DFT results

compound	symmetry	system	functional	remark	result
InGaZnO₄ (amorphous)	-	Zn atom (bonded to 5 O; to 4 O without the defect; 3.75 Å from the defect) at an O vacancy holding one H (charge -1; as H on metal; the missing O was bonded to 1 In and 3 Zn; nearest metals Zn at 1.7 Å, Zn at 1.9 Å, Zn at 2.6 Å, In at 3.1 Å and Ga at 3.3 Å)	r²SCAN	not checked against measurements; a learned potential made the glass; metals trap two of the electrons, and in HSE06 such forms are almost never as stable as charge +1; without the cell's charged background, about 0.2 eV higher per unit of positive charge; with the core hole its sign may differ	initial-state Zn 1s binding-energy shift (relative to its element's mean in the defect-free film) -0.07 eV; initial-state Zn 1s binding-energy shift (relative to the same atom without the defect) -0.14 eV
Si DB with N_2O backbonding near the Si₄O₅N₂/Si(001) interface	-	1.9 Å into the amorphous Si4O5N2 from interface 1, total charge 0, reaction: Si• + HCl → Si-Cl + H	LC-ωPBE	one path at one site in one model; an end point may not be fully relaxed; not checked against measurements	forward barrier 1.05 eV; reverse barrier 0.86 eV; reaction energy (final less initial state) 0.18 eV
amorphous La2Si2O7	-	reaction La-O + HF → La-F + H-O of one molecule with one La-O bond, at one 2.38 Å bond picked for a low transition state, with the attacked La bonded to 6 O, and the leaving O to 1 Si and 2 La at angles of 105° and 138° to the bond	r2SCAN+rVV10	this method missed its lab check on reaction energies; a learned potential made the glass; other bonds change too; the search is unsure in glasses with a metal; the molecule falls apart with no barrier; the attacked bond doesn't fully break	reaction energy (from the free gas and the empty glass, negative if favourable) -1.90 eV
the gas-phase dissociation Ge(OH)(OiPr) → Ge(OH) + OiPr	-	-	r2SCAN-D4//ωB97X-D3(BJ)	not checked against measurements	bond dissociation energy at 0 K 3.91 eV
OH-functionalized amorphous SiO₂ at 4.1 OH/nm²	-	etch step (*O)3SiF + CH3F(g) → (*O)2SiF2 + *OCH3 (CH3F breaking the Si-O back bond), site: Si, initial bonds: F 1.58 Å, O 1.60 Å, O 1.61 Å, O 1.63 Å, bond broken: 1.63 Å, cell area: 1.45 nm²	HSE06-D3(BJ)//r2SCAN+rVV10 with a ωB97M-V cluster correction	r2SCAN+rVV10 missed its lab check on barriers; one patch of a glass that a learned potential made; one site of one small amorphous model; the reference surface relaxed to a lower form; the surface is metastable, as it has a lower form	activation barrier (from the adsorbed state) 2.66 eV; transition-state energy (relative to the separated reactants) 2.29 eV; reverse barrier 3.72 eV; overall barrier (largest rise from any state to a later one) 2.66 eV
amorphous multicomponent oxide with In, Ga and Zn cations in a mole ratio of 4:1:1	-	O atom (bonded to 3 In and 1 Ga at 1.93 to 2.61 Å), non-defective cell, melt-quench realization 3	r²SCAN	such values missed their lab check; a learned potential made the glass	quadrupole coupling C_Q of ¹⁷O 4.78 MHz; field-gradient asymmetry η 0.08
the Al vacancy on Al-terminated D513 Ni2Al3(0001)	-	ideal cut, lowest-energy termination	RPBE + transition-state theory with r2SCAN vibrations	the same calculation in r2SCAN missed its lab check on pure metals' adatoms; this ideal face wouldn't be stable in equilibrium	log10 of the defect's own diffusion coefficient in cm²/s at 300 °C -10.0; log10 of the surface mass-transport diffusivity δD in cm³/s at 100 °C (stoichiometric crystal) -39.4; log10 of the surface mass-transport diffusivity δD in cm³/s at 300 °C (stoichiometric crystal) -28.1; log10 of the surface mass-transport diffusivity δD in cm³/s at 400 °C (stoichiometric crystal) -24.9
electron-attachment-induced dissociation of gaseous CF₃NF₂ into F and isomerized NF₂CF₂⁻	-	parent molecule: pentafluoromethylamine	r2SCAN-D4//ωB97X-D3(BJ)	not checked against measurements	thermochemical threshold energy at 0 K 0.15 eV
gas-phase reaction [AlMe2Cl]2 → 2 AlMe2Cl	-	-	ωB97M(2)//PBE0-D3(BJ)	-	dissociation enthalpy at 298 K 126.2 kJ/mol
ZrO2	P42/nmc	interstitial Cr, in the growth that favours it most, with chemical potentials relative to the elements of 0 eV for Cr	r2SCAN with HSE06 band edges	a lower state may be missing; an unsure finite-size correction; not checked against measurements	formation energy with Fermi level at valence band top (charge +5) -11.39 eV; formation energy with Fermi level at valence band top (charge +4) -9.97 eV
the gas-phase dissociation WClBr4⁺ → WClBr3⁺ + Br	-	-	ωB97M-V//ωB97X-D3(BJ)	not checked against measurements; far from the other functionals	dissociation energy at 0 K 1.31 eV
amorphous multicomponent oxide with In, Ga and Zn cations in a mole ratio of 10:1:1	-	O atom (bonded to 3 In; 3.13 Å from the defect) at an O vacancy (charge 0; the missing O was bonded to 3 In; nearest metals In at 1.9 Å, In at 2.0 Å, In at 2.3 Å, In at 3.5 Å and In at 3.8 Å)	r²SCAN	not checked against measurements; a learned potential made the glass; it may ionize in a larger cell; with the core hole its sign may differ	initial-state O 1s binding-energy shift (relative to its element's mean in the defect-free film) -0.24 eV; initial-state O 1s binding-energy shift (relative to the same atom without the defect) 0.06 eV
4H-carborundum	-	O substitutional on C, lowest-energy configuration for each charge state	HSE	not checked against measurements	change in formation energy at a hydrostatic volume change of -1.5% (charge 0) 52 meV; change in formation energy at a hydrostatic volume change of +1.5% (charge 0) -56 meV; change in formation energy at -2% biaxial strain in the (001) plane (charge 0) -8 meV; change in formation energy at +2% biaxial strain in the (001) plane (charge 0) -115 meV; change in formation energy at -1% strain under uniaxial stress along [100] in the most favourable orientation (charge 0) -129 meV; change in formation energy at +1% strain under uniaxial stress along [100] in the most favourable orientation (charge 0) -85 meV
tetragonal (P42/nmc) Hf0.5Zr0.5O2 with Sr on 3.12% of the cation sites and compensating vacancies on 1.56% of the O sites	-	clamped to the polar phase's (001) plane at -3% biaxial strain, in its own lowest orientation, one quasi-random Zr16Hf15SrO63 cell	GGA-PBEsol	the same calculation in r2SCAN+rVV10 missed its lab check	mean static permittivity (at fixed strain) 51.1; static permittivity normal to the film (at fixed strain, with its fourfold axis along the film's normal) 21.3; lowest principal static permittivity (at fixed strain) 20.9; middle principal static permittivity (at fixed strain) 52.6; highest principal static permittivity (at fixed strain) 79.8
gaseous MoCl(CO)2	-	name: dicarbonylchloromolybdenum	binary-encounter-Bethe (BEB) theory on Hartree-Fock orbitals with an ωB97M-V threshold	not checked against measurements; Hartree-Fock's electronic state may differ from DFT's; a ground state's spin is unsure	total electron-impact ionization cross section at 10 eV 0.143 Å²; total electron-impact ionization cross section at 12 eV 0.564 Å²; total electron-impact ionization cross section at 15 eV 1.97 Å²; total electron-impact ionization cross section at 20 eV 4.38 Å²; total electron-impact ionization cross section at 30 eV 8.31 Å²; total electron-impact ionization cross section at 50 eV 11.7 Å²
amorphous Al2O3 with 7.2 F per nm²	-	S atom (bonded to 2 H, and to Al of the surface; donating an H bond to F) of intact adsorbed H2S, coverage 0.90 per nm²	HSE06 ΔSCF on r2SCAN+rVV10 geometries	not checked against measurements; one small patch, and a learned potential made the glass; the surface is metastable, as it has a lower form; a bond of the surface opens	core-level S 2p3/2 binding-energy shift (relative to S bonded to 2 H in gaseous H2S) 0.99 eV
hydrogen interstitial (H_i) in amorphous Ga-Zn oxide with Ga:Zn = 1:1	-	simulation cell of 162 atoms, sample ID 1, Fermi level at the conduction band bottom, energies vs. ½H₂	HSE	a learned potential made the glass; not checked against measurements	formation energy at the most stable site (charge +1) -0.43 eV; formation energy at the most stable site (charge -1, counting only the hydride at -1) -0.19 eV
clean TiN(100)	-	reaction Ru(tmm)(CO)3 → Ru(tmm)(CO)2* + CO* (Ru(tmm)(CO)3 = tricarbonyl(trimethylenemethane)ruthenium) at a full inhibitor layer of HCOOH (bound by HCOOH → CHO2* + ½ H2; 5.6 per nm²), less one molecule per cell,, lateral cell area: 1.78 nm²	optB88-vdW//r2SCAN+rVV10	not checked against measurements	reaction energy (from the separated reactants to the adsorbed products) -0.06 eV
electron-induced cleavage of a free RhI(CO)₃ molecule into neutral RhI(CO)₂, the CO⁺ fragment ion and 2 outgoing electrons	-	-	CCSD(T)//ωB97X-D3(BJ)	not checked against measurements	thermochemical threshold energy at 0 K 15.42 eV
Pt₂Al₃	P3̄m1	random substitution of platinum by aluminum, 6.0 defects per 100 lattice sites, i.e. 15% of the Pt sublattice	GGA-PBEsol	-	typical distance from Pt to the nearest Pt 2.97 Å; typical distance from Pt to the nearest Al 2.48 Å; typical distance from Al to the nearest Al 2.78 Å
amorphous multicomponent oxide with In, Ga and Zn cations in a mole ratio of 3:1:2	-	O atom (bonded to 1 In, 1 Ga and 2 Zn; 3.65 Å from the defect) at interstitial H (charge -1; as a hydroxyl; nearest metals Zn at 2.4 Å, Zn at 2.4 Å, In at 2.6 Å, In at 2.7 Å and In at 2.9 Å)	r²SCAN	such values missed their lab check; a learned potential made the glass; the structure isn't a minimum in HSE06; it may ionize in a larger cell; metals trap two of the electrons, and in HSE06 such forms are almost never as stable as charge +1; includes a lasting rearrangement of the glass	quadrupole coupling C_Q of ¹⁷O 3.21 MHz; field-gradient asymmetry η 0.83
P21/c Hf₀.₅Zr₀.₅O₂ with 6.25% of the cations replaced by Ge	-	epitaxially strained to the (111) plane of the polar phase at 0% biaxial strain, in its own lowest-energy orientation, single Hf₁₅Zr₁₅Ge₂O₆₄ SQS	r2SCAN+rVV10	the monoclinic phase is strongly distorted	effective coordination number of O 3.1; mean bond length of O 2.103 Å
AlH₃ adsorbate on γ-phase TiAl(110) with Al termination	-	-	RPBE//rev-vdW-DF2	the same calculation in rev-vdW-DF2 missed its lab check	adsorption energy (negative if bound) -1.58 eV; formation energy (against Al(s) and H2(g)) -0.28 eV
gas-phase reaction HfEt(OMe)3 → HfH(OMe)3 + C2H4	-	-	PBE0-D3(BJ)	-	magnitude of the transition state's imaginary frequency 341 cm-1; C-H distance in the transition state (breaking bond) 1.757 Å; Hf-C distance in the transition state (breaking bond) 2.503 Å; Hf-H distance in the transition state (forming bond) 1.905 Å